Computed values

- Ru-Al compound Ru4Al13 (C2/m, #12): r2SCAN N(EF) 0.26 per eV per atom
- MnPtCuGa (F-43m): r2SCAN N(EF) 0.36 per eV per atom
- Hf-Ti-In compound Hf2Ti5In5 (C2/m, #12): r2SCAN N(EF) 0.50 per eV per atom
- La2Ag7Al3 (P2/m): r2SCAN N(EF) 0.43 per eV per atom